Simulation summary

LC-ωPBE-D3(BJ)/SMD//B3LYP-D4 run on the aqueous cleavage of the In-O bond of InF2(H2O)-OIn(OH)2(H2O) (a cluster model of In2O3) by OH⁻, 3 further explicit waters, etchant at 1 mol/L, hydrolysis (remark: this method missed its lab check; the metal has fewer neighbors than in many solids, so may react far more easily than its film; the metal may hold too few waters; ωB97M-V's barriers on metals are below measured ones; forms with a further bridge, which can be much lower, were left out) finished: Gibbs free energy of activation ΔG‡ at 25 °C for the greatest climb from the reactants or any previously reached minimum = 41.1 kJ/mol, log10 k (Eyring, per bond, k in s⁻¹, 25 °C, 1 M etchant) = 5.6